Simulation summary

Task: estimate the GGA-PBEsol result for S substituting for Te in InTe [Fm-3m] (1 in 16) (remark: doubtful).
Answer: substitution energy -0.03 eV

Task: estimate the r²SCAN+D3(BJ) result for Cl substituting for Se (site 2 of 3) in Ba6SSe5 [C2/m] (1 in 20) (remark: doubtful: it includes the strain energy of another functional's geometry).
Answer: substitution energy -0.04 eV

Q: What does r²SCAN give for Te substituting for Br in HfCl2Br2 [P2/c] (1 in 12) (remark: doubtful: it includes the strain energy of another functional's geometry)?
A: The substitution energy is 2.69 eV.

Task: estimate the r²SCAN result for Ni incorporated on the Mn sublattice (NiMn) (site 1 of 2) in Ti3Mn2 [P4/mmm] (1 in 16) (remark: doubtful: the cells may be in different spin or electronic states, so their differences needn't come from the stated change).
Answer: substitution energy -0.72 eV

Task: estimate the r²SCAN result for Y substituting for Nb in Nb3Au [Pm-3n] (1 in 24).
Answer: substitution energy 0.31 eV

Task: estimate the GGA-PBEsol result for Se substituting for Sb in GaAlSb2 [C222] (1 in 16).
Answer: substitution energy -0.49 eV

Q: What does HSE06 give for Cd incorporated on the Ag sublattice (CdAg) in AgHg2GaS4 [I-42m] (1 in 4) (remark: doubtful: it includes the strain energy of another functional's geometry)?
A: The substitution energy is 0.14 eV.

Q: What does r²SCAN+SOC give for W incorporated on the Pt sublattice (WPt) in hexagonal PtSn (1 in 16) (remark: doubtful)?
A: The substitution energy is 3.28 eV.

Task: estimate the BLYP result for La substituting for Sr (site 1 of 2) in Sr2IrZn [R3m] (1 in 14) (remark: doubtful: it includes the strain energy of another functional's geometry).
Answer: substitution energy -0.24 eV

Q: What does PBEsol+D3(BJ) give for S incorporated on the Br sublattice (SBr) in LiBr [P42/mnm] (1 in 16) (remark: doubtful: it includes the strain energy of another functional's geometry)?
A: The substitution energy is 3.03 eV.

Task: estimate the HSE06 result for Cr incorporated on the Mn sublattice (CrMn) in TaMnB4 [P6/mmm] (1 in 8) (remark: doubtful: it includes the strain energy of another functional's geometry).
Answer: substitution energy -1.09 eV

Task: estimate the r²SCAN+D3(BJ)-ATM result for Hf incorporated on the In sublattice (HfIn) (site 2 of 3) in ZnIn3AsSe4 [P1] (1 in 12) (remark: doubtful: it includes the strain energy of another functional's geometry).
Answer: substitution energy -0.05 eV